We ran PBEsol on HSE06 geometries on a Ti substitutional on Si next to a P substitutional on Si in 4H-SiC (4H polytype, charge 0, spin 1/2, on the quasi-cubic site of Si and the quasi-cubic site of Si, about C1 symmetry, nucleus: Si with 4 C at 1.84 to 1.89 Å, 3.09 Å from the atom with the most spin) (remark: the isotropic part lacks core polarization) and found that its isotropic ²⁹Si hyperfine coupling a is -25.7 MHz and its axial ²⁹Si hyperfine coupling b (A∥ = a + 2b) is -2.11 MHz.